TmAgS2 (space group I41md)
functional: r2SCAN meta-GGA
crystal density: 6.66 g/cm3
energy relative to competing phases: 18 meV/atom

Si: silicon with 1 B and 1 Sn added, and 3 Si removed, in charge state −1, structure adf9e2
functional: r2SCAN meta-GGA
ΔE vs. initial structure: -1.18 eV

lead titanium tin oxide Pb₂Ti₇SnO₂₀ (space group P2/c)
functional: r2SCAN+rVV10
enthalpy of formation: -2.76 eV per atom

europium ruthenium phosphide EuRu₂P₂ (space group I4/mmm)
functional: r2SCAN meta-GGA
theoretical band gap Eg: 0.00 eV